DFT results

Pb2SSe (space group R-3m), Cl substituting for Se, 1 in 7 by PBE → a 4.331 Å, unit cell dimension c 21.29 Å, mean dopant–neighbour distance over the 6 closest atoms 3.214 Å, relative change in volume per atom 0.424 %
SnGe3Se2Te2 (space group Pm), point defect O_i[0], supercell of 32 atoms by PBE0 (remark: doubtful: the step to a band edge, which was taken from another method's bands, may not hold here) → calculated maximum bandgap in the neighbourhood of the Fermi energy 1.602 eV, calculated electronic gap between occupied and empty levels 1.602 eV